DFT results

## amorphous phase of In-Ga-Zn-O with 1:3:6 cation stoichiometry, O atom (bonded to 2 Ga and 1 Zn; 2.85 Å from the defect) at an O vacancy (charge +2; the missing O was bonded to 1 Ga and 2 Zn; nearest metals Zn at 2.3 Å, Zn at 2.4 Å, Zn at 2.9 Å, Ga at 3.0 Å and Ga at 3.1 Å)
DFT-r2SCAN results
remark: such values missed their lab check; a learned potential made the glass; includes a lasting rearrangement of the glass
¹⁷O quadrupole coupling C_Q (eQV_zz/h): 4.29 MHz
η (EFG): 0.37

## monoclinic IGZO [P2/m], (N$_{\mathrm{O}}$–H$_{\mathrm{i}}$) defect complex, with an ordered cation distribution, O site with local environment 2 Ga + 2 Zn, mean neighbour distance 2.03 Å, net spin moment 1 μB when the charge is +3 and 0 μB when it is +2, in a metastable geometry when it is +2
r²SCAN + one-dimensional multiphonon theory with HSE06 coupling results
remark: one charge is never the lowest (negative U); the pair isn't bound at some charges; one charge would lose its carrier to a band; from an extrapolated curve; other routes probably dominate; depends on where the coupling is taken; such values missed their lab check badly, and real capture can be far faster
electron-capture cross section of the +3 charge state at room temperature, direct multiphonon process: 1.6e-15 cm²

## breaking of the Ge-O bond of GeF$_{3}$-OSi(OH)$_{3}$ by water in aqueous solution (a model cluster for germanium silicate), associative route in pure H₂O, 3 explicit waters in addition to the reactants
ωB97M-V/SMD//B3LYP-D4 results
remark: this method missed its lab check
G(INT3, adduct) − G(separated reactants) at 25 °C: -38.4 kJ mol⁻¹
ΔG(separated reactants → adduct Int4) at 25 °C: -16.0 kJ mol⁻¹
ΔG$_{TS5}$ vs. separate reactants (Ge-O breaking, H transfer, 25 °C): -7.7 kJ mol⁻¹
product-complex free energy at 25 °C, referenced to the free reactants: -38.0 kJ mol⁻¹

## bulk solid MnCl$_{2}$ [R-3m], etch reaction MnCl2(s) + en(g) → MnCl2(en)(g) (en = ethylenediamine)
RPBE//r²SCAN+rVV10 results
remark: only r2SCAN+rVV10 has a lab check's verdict
energy change of the overall reaction per etched atom: -0.45 eV

## bare Cu(110) surface, N atom (in H3N2; bonded to 2 H and N, and to Cu of the surface) of the adsorbed product of the step N2H4 → NHNH2* + H* (N2H4 dissociates at a bond to H), 0.93 nm⁻² coverage
RPBE ΔSCF on r²SCAN+rVV10 geometries results
remark: not checked against measurements; the product may have lower forms
work-function-corrected N 1s BE shift (adsorbate-free surface Φ added) relative to N bonded to 2 H and N in gas-phase N$_{2}$H$_{4}$: -1.37 eV

## silicon-rich amorphous SiN:H network in which H makes up 13% of the atoms (Si$_{52}$N$_{56}$H$_{16}$ cell), reaction Si-Si + H2 → Si-H + H-Si of one molecule with one Si-Si bond, at one 2.6 Å bond picked for a low transition state, with the attacked Si bonded to 2 N and 2 Si, and the leaving Si to 1 N and 3 Si at angles of 109°, 112° and 126° to the bond, at the transition state
r²SCAN+rVV10 results
remark: the glass is a bond-switching model; other bonds change too
net atomic charge on the attacked Si (Bader): 2.17 e
leaving Si Bader charge: 1.02 e
Bader charge on the attacking H atom of the molecule: -0.37 e
Bader charge q(H) of the transferred atom: -0.21 e

## protolytic elimination of HCl from NiCl$_{2}$ + CH$_{3}$SH to form Ni(CH$_{3}$S)Cl in the gas phase
ωB97X-D3(BJ) results
Ni–Cl interatomic distance for the bond that reacts in the first reactant: 2.07 angstrom
MBO of the reacting Ni–Cl bond in reactant 1: 1.15
q(Ni) (Hirshfeld, reactant 1): 0.41 e
bond distance d(H–S) (reactant 2, reacting bond): 1.34 angstrom
Mayer bond order in reactant 2 of the H–S bond involved in the reaction: 0.98

## SiO$_{2}$-covered 4H-SiC(1$\bar{1}$00), added C atom (bonded to 2 O at 1.34 Å and 1 Si at 1.82 Å; 1.2 Å into the amorphous SiO2 from the interface) at interstitial C (charge -1; spin moment 1 μB; 1.2 Å into the amorphous SiO2 from the interface) in a stack
r²SCAN ΔSCF on HSE06 geometries results
remark: atoms' shifts narrowly missed their lab check; one small model of the interface; the mean of any spin-split line; includes a move of the unpaired electrons, which photoemission may not show; includes this model's interface dipole
C 1s binding energy shift with respect to the average in the interior of defect-free 4H-SiC: 2.39 eV